Simulation summary

PBEsol predicts that the band of the O-H stretch of OH bonded to Si (one mode per cell) at the reacting site before the step Zn-O-H* + HfCl4 → Zn-O-HfCl3* + HCl (earlier: ZnMe2 binds at O-H and loses Me as CH4, then H2O replaces the grafted group's Me with OH, releasing CH4) on α-cristobalite SiO2(101) with 4.9 single silanols per nm² (1.6 nm² cell) (remark: not checked against measurements; rough, from few k-points) has an infrared intensity (per cell, summed over both in-plane directions) of 300 km/mol.